We ran DFT-r2SCAN on Ti3Sn (Pm-3n) and found that its theoretical density is 5.96 g/cm^3, its energy relative to competing phases is -57 meV/atom, its atomisation energy per atom is 4.67 eV per atom and its DOS(E_F) is 0.61 per eV per atom. When Ti3Sn (P63/mmc) is measured, the density is 6 g/cm³.